r2SCAN meta-GGA gives the (111) cubic Co<sub>10</sub>GeB<sub>3</sub> surface (Fm-3m) a ΔE_C* (r2SCAN) of 2.58 eV, an energy of adsorption of CH<sub>3</sub> (r²SCAN meta-GGA) of 0.32 eV and a difference in adsorption energy (C minus CH<sub>3</sub>) at the r2SCAN level of 2.26 eV.
r2SCAN meta-GGA gives the (11-20) Chevrel-phase YMo<sub>6</sub>S<sub>8</sub> surface (slab: large) a ΔE_C* (r2SCAN) of 3.40 eV.
r2SCAN meta-GGA gives the (211) tetragonal MgMo<sub>2</sub>Si<sub>2</sub> surface (P4/mbm) (slab: large) a ΔE_C* (r2SCAN) of 1.09 eV, a ΔE_O* (r2SCAN) of -1.73 eV and an E<sub>ads</sub>(C) − E<sub>ads</sub>(O) (r2SCAN) of 2.81 eV.
r2SCAN meta-GGA predicts that trigonal Co<sub>8</sub>Ga<sub>7</sub>Ge<sub>5</sub> (P3m1) (remark: +2.44 eV on another face) has a ΔE_C* (r2SCAN) of 3.29 eV.